ωB97X-D3(BJ) gives the gas-phase silylation Si(CH3)3(N(CH3)2) + Si2H6 → CH3N(CH3)Si(CH3)2SiH3 + SiH3CH3 a Si-Si distance (new bond in the first product) of 2.35 Å, a Si-Si Mayer bond order (new bond in the first product) of 0.92, a Hirshfeld charge of the reaction-site Si atom in the first product of 0.32 e, a Si–C internuclear separation for the new bond in the second-listed product of 1.87 Å, a MBO of the newly formed Si–C bond in product 2 of 1.10 and a Hirshfeld charge on Si in the second product of 0.31 e.